Computed values

Q: What does r2SCAN+rVV10 give for the ZrO$_{2}$(101) (tetragonal zirconia structure)–In(101) interface (remark: this method failed a lab check: a work of adhesion's change between two substrates)?
A: The interfacial work of separation is 0.530 J m⁻², the effective work of adhesion min(W$_{sep}$, 2γ_metal) is 0.527 J m⁻² and the Young–Dupré contact angle is 88.8 deg.

Q: What does r2SCAN+rVV10 with HSE06 band edges give for a vertical WTe$_{2}$/In2Se3-oct heterostructure of monolayers (remark: unreliable, as it has next to no gap)?
A: The CBM of WTe$_{2}$ relative to In$_{2}$Se$_{3}$-oct is 1.05 eV.